otherwise adsorbate-free Si(001)-(2×1), reaction SiHCl* → SiH* + Cl* (decomposition of an adsorbed fragment; the group's Cl moves to a surface Si atom that is two bonds from its site) bridging the two atoms of one dimer (Si and Si), periodic surface cell, 2.36 nm² by RPBE//r2SCAN+rVV10 (remark: r2SCAN+rVV10 missed its lab check on barriers) -> E_act 0.79 eV, E_a,rev 0.64 eV
hydroxylated (101) surface of α-cristobalite SiO₂, 4.9 OH nm⁻², all single silanols, reaction O-SiMe2(NMe2)* + H2O2 → O-SiMe(NMe2)(OMe)* + H2O (oxidant's insertion; following O-H* + SiMe2(NMe2)2 → O-SiMe2(NMe2)* + HNMe2; the grafted Si is bonded to one O of the surface), periodic surface cell, 1.63 nm² by RPBE//r2SCAN+rVV10 (remark: not checked against measurements; a structure isn't fully relaxed) -> E_a (relative to the adsorbed state) 1.76 eV, E_TS − E(separated reactants) 1.58 eV, E_b,rev referenced to the adsorbed products 5.17 eV